First-principles data

Formula	Case	Theory	Remark	Result
Ru(0001) surface with a 1/4 ML p(2×2) oxygen adlayer in hcp hollow sites	surface Ru atom (bonded to 9 Ru, and to 2 C of the adsorbate; 1.2 Å below the adsorbate-free surface's top heavy atom) beside intact adsorbed CpH, coverage 0.99 per nm²	r2SCAN on r2SCAN+rVV10 geometries	a bond of the surface opens	Bader charge of Ru (ground state) 0.11 e; Bader charge of Ru (with the core hole, counting its charge) -0.21 e
Ga-Zn-O in the amorphous phase (Ga:Zn at. ratio 1:5)	O atom (bonded to 1 Ga and 3 Zn; to 1 Ga and 2 Zn without the defect; 3.72 Å from the defect) at interstitial H (charge -1; as a hydroxyl; nearest metals Zn at 2.4 Å, Zn at 2.5 Å, Zn at 2.6 Å, Zn at 2.6 Å and Zn at 2.8 Å)	LAK on r2SCAN geometries	such values missed their lab check; a learned potential made the glass; it may ionize in a larger cell; metals trap two of the electrons, and in HSE06 such forms are almost never as stable as charge +1; includes a lasting rearrangement of the glass	quadrupole coupling C_Q of ¹⁷O 2.69 MHz
added germanium atom in amorphous SiOₓ at x = 1.5	charge +1, Fermi level at mid-gap, mean over cells' lowest sites	r2SCAN+rVV10 on r2SCAN geometries	not checked against measurements; the glass is a bond-switching model; charge or spin leaves the guest in some cells	solution energy (against bulk Ge) 3.07 eV; solution energy (against a free Ge atom) -0.99 eV
amorphous In-Ga-Zn oxide (In:Ga:Zn = 1:2:1)	O atom (bonded to 3 Ga at 1.82 to 2.08 Å), defect-free, quenched sample 6	DFT-r2SCAN	such values missed their lab check; a learned potential made the glass	quadrupole coupling C_Q of ¹⁷O 5.16 MHz; field-gradient asymmetry η 0.71